Calculated properties

ScGaO₃ (I4/mcm)
functional: DFT-PBE
density ρ: 4.406 g/cm³
average nearest-neighbour interatomic distance: 2.066 Å
lattice parameter along the a axis: 5.724 Å
unit-cell parameter c: 7.486 Å
average Ga-site bond length (4 nearest neighbors): 2.236 Å

AgKSeO₆ (P312), at 12 gigapascals
functional: DFT-PBE
density ρ: 4.663 g/cm³
average nearest-neighbour interatomic distance: 1.893 Å